Simulation summary

NaTmS2O8 (space group P21/m, #11) by HISS → magnetization M 0.17 μB/atom
HfZrSbAs (space group P-3m1, #164) by PET-MAD-S 1.6 (machine-learned potential) → bulk modulus 108 GPa